[PBEsol] L21 Co2FeAl, iron-site gallium, 1 of 8 replaced: ΔE_sub = -0.4 eV